| compound | symmetry | method | remark | result |
|---|---|---|---|---|
| Os overlayer on Re/Rh(111) held at 10000 Pa and 190 °C | - | PBE | counted from water less hydrogen | energy of adsorbed O -0.06 eV |
| Ti₂TcCo | Fm3̄m | DFT-r2SCAN | - | density 7.54 g/cm³; energy above competing phases -37 meV/atom; cohesive energy 5.60 eV/atom; states at Fermi level 0.32 per eV per atom |
| ScBe₃AlC₃ | R3m | DFT-HSE06 | - | theoretical band gap 1.2 eV |
| NaLuO₂ | I4₁/amd | DFT-r2SCAN | - | static dielectric constant 18 |